compound  space group  functional  remark  mixing energy relative to Te and Se in the P3121 structure [meV/atom]
TeSe5  P1, #1  PBEsol  -  -3.134
Te2Se  C2, #5  r2SCAN+rVV10+SOC  doubtful: it includes the strain energy of another functional's geometry  -18.06
TeSe  P2, #3  vdW-DF2  -  4.994